First-principles data

tetragonal calcium peroxide (CaO2) (I4/mmm) / r2SCAN0 / theoretical bandgap 6.01 eV